First-principles data

PET-OMat-S (machine-learned potential) gives $\mathrm{S_{P}}$ in gallium phosphide (1 in 16) a substitution energy E$_{sub}$ of -0.11 eV.
DFT (PBE) predicts that $\mathrm{Bi_{Se}}$ (site 3 of 5) in Se$_5$Te (space group P1, no. 1) (1 in 25) (remark: doubtful: it includes the strain energy of another functional's geometry) has a substitution energy E$_{sub}$ of -0.19 eV.
AM05 predicts that $\mathrm{Bi_{Sn}}$ in antiperovskite OSnSr$_3$ (1 in 7) (remark: doubtful: it includes the strain energy of another functional's geometry) has a substitution energy E$_{sub}$ of -0.14 eV.
DFT-LDA predicts that Pt substituting for Cu in θ-CuGa2 (space group P4/mmm) (1 in 8) has a substitution energy E$_{sub}$ of -1.22 eV.
DFT (PBEsol) gives $\mathrm{F_{O}}$ (next to 1 W) in ordered W$_{0.5}$Mo$_{0.5}$O$_3$ (space group P4mm, no. 99) (1 in 24) a substitution energy E$_{sub}$ of -1.26 eV.
DFT (PBE) predicts that $\mathrm{Hf_{In}}$ (site 2 of 2) in Al$_2$InP$_3$ (space group Cm, no. 8) (1 in 6) (remark: doubtful: it includes the strain energy of another functional's geometry) has a substitution energy E$_{sub}$ of 0.23 eV.
revPBE gives $\mathrm{Zr_{In}}$ in indium nitride (1 in 18) (remark: doubtful: it includes the strain energy of another functional's geometry) a substitution energy E$_{sub}$ of -3.47 eV.
WC predicts that $\mathrm{W_{Ti}}$ in C54-titanium disilicide (1 in 12) (remark: doubtful: it includes the strain energy of another functional's geometry) has a substitution energy E$_{sub}$ of 0.60 eV.
PBE+D3(BJ) predicts that I substituting for Se in NbWS2Se2 (space group P-6m2) (1 in 8) has a substitution energy E$_{sub}$ of 0.50 eV.
DFT (PBE) gives $\mathrm{Cu_{Zn}}$ (site 3 of 3) in Hg$_2$MgS$_6$Zn$_3$ (space group Cm, no. 8) (1 in 6) a substitution energy E$_{sub}$ of 1.69 eV.
DFT-LDA gives $\mathrm{S_{P}}$ (site 1 of 2) in Al$_3$As$_3$Ga$_2$InP$_3$ (space group Cm, no. 8) (1 in 9) (remark: doubtful: it includes the strain energy of another functional's geometry) a substitution energy E$_{sub}$ of 0.07 eV.
PET-OMat-S (machine-learned potential) predicts that $\mathrm{W_{Hf}}$ in ordered Hf$_{0.5}$Zr$_{0.5}$Mo$_2$ (space group F-43m, no. 216) (1 in 4) has a substitution energy E$_{sub}$ of 1.45 eV.
PET-OMat-S (machine-learned potential) gives $\mathrm{As_{Se}}$ (site 3 of 3) in ordered TiSe$_{1.5}$Te$_{0.5}$ (space group P3m1, no. 156) (1 in 12) (remark: doubtful: it includes the strain energy of another functional's geometry) a substitution energy E$_{sub}$ of 1.09 eV.
PET-OMAD-S (machine-learned potential) gives $\mathrm{Zr_{V}}$ in CTaV (space group P-3m1, no. 164) (1 in 8) a substitution energy E$_{sub}$ of 0.24 eV.
DFT (PBEsol) gives $\mathrm{Zr_{Ti}}$ in HfN$_3$Ti$_2$ (space group P-3m1, no. 164) (1 in 8) a substitution energy E$_{sub}$ of 0.18 eV.
r2SCAN+SOC gives $\mathrm{W_{Ta}}$ in tantalum nitride (space group P-6m2, no. 187) (under -2.4% of biaxial strain in the (0001) plane, 1 in 18) a substitution energy E$_{sub}$ of 1.89 eV.